DFT results

compound  case  theory  result
second intermediate in the aqueous cleavage of the Si-O bond of Si(OH)F2-OH by H2PO4⁻  3 further explicit waters, etchant at 1 mol/L, associative path; at this point: adduct  ωB97M-V/SMD//B3LYP-D4  Wiberg index of the scissile Si–O bond to the leaving group 0.43; IAO-derived charge of the silicon center 1.98 e; intrinsic atomic orbital (IAO) charge of the departing oxygen -0.72 e
the second intermediate in the aqueous cleavage of the Si-O bond of Si(OH)F2-OSi(OH)3 (a cluster model of SiO2) by two HF  3 further explicit waters, etchant at 1 mol/L, its parts already together, associative path; at this point: adduct  ωB97M-V/SMD//B3LYP-D4  Wiberg index of the scissile Si–O bond to the leaving group 0.69; IAO-derived charge of the silicon center 2.05 e; intrinsic atomic orbital (IAO) charge of the departing oxygen -1.03 e
intermediate in the aqueous cleavage of the Si-O bond of Si(CH3)(OH)2-OSi(OH)3 (a cluster model of a low-k organosilicate) by two HF  3 further explicit waters, etchant at 1 mol/L, its parts already together, associative path; at this point: adduct  ωB97M-V/SMD//B3LYP-D4  Wiberg index of the scissile Si–O bond to the leaving group 0.48; IAO-derived charge of the silicon center 1.83 e; intrinsic atomic orbital (IAO) charge of the departing oxygen -1.02 e; Wiberg bond order (WBO) of the new silicon–fluorine bond 0.47
the third transition state in the aqueous cleavage of the Si-O bond of SiF3-OSiH3 (a cluster model of SiO2) by F⁻  2 further explicit waters, etchant at 1 mol/L, associative path; at this point: 2 H transfers  ωB97M-V/SMD//B3LYP-D4  Wiberg index of the scissile Si–O bond to the leaving group 0.44; IAO-derived charge of the silicon center 1.96 e; intrinsic atomic orbital (IAO) charge of the departing oxygen -0.95 e
first transition state in the aqueous cleavage of the Si-O bond of Si(NH2)2(OH)-OSiH3 (a cluster model of silicon oxynitride) by H2PO4⁻  3 further explicit waters, etchant at 1 mol/L, associative path; at this point: Si-O forms and H transfer  ωB97M-V/SMD//B3LYP-D4  Wiberg index of the scissile Si–O bond to the leaving group 0.70; IAO-derived charge of the silicon center 1.80 e; intrinsic atomic orbital (IAO) charge of the departing oxygen -1.01 e; Wiberg bond index of the forming Si–O bond 0.17
intermediate in the aqueous cleavage of the Si-O bond of SiH(CH3)2-OSiH3 (a cluster model of a silylated oxide or low-k film) by F⁻  3 further explicit waters, etchant at 1 mol/L, associative path; at this point: adduct  ωB97M-V/SMD//B3LYP-D4  Wiberg index of the scissile Si–O bond to the leaving group 0.47; IAO-derived charge of the silicon center 1.39 e; intrinsic atomic orbital (IAO) charge of the departing oxygen -1.02 e; Wiberg bond order (WBO) of the new silicon–fluorine bond 0.35
fourth transition state in the aqueous cleavage of the Si-O bond of Si(NH2)3-OSiH3 (a cluster model of silicon oxynitride) by HF with HCl  3 further explicit waters, etchant at 1 mol/L, its parts already together, associative path; at this point: H transfer  ωB97M-V/SMD//B3LYP-D4  Wiberg index of the scissile Si–O bond to the leaving group 0.44; IAO-derived charge of the silicon center 1.79 e; intrinsic atomic orbital (IAO) charge of the departing oxygen -0.90 e
fifth transition state in the aqueous cleavage of the Si-O bond of SiF3-OAl(OH)2(H2O) (a cluster model of a silicate of Al) by HF  3 further explicit waters, etchant at 1 mol/L, associative path; at this point: Si-O breaks  ωB97M-V/SMD//B3LYP-D4  Wiberg index of the scissile Si–O bond to the leaving group 0.07; IAO-derived charge of the silicon center 2.03 e; intrinsic atomic orbital (IAO) charge of the departing oxygen -0.98 e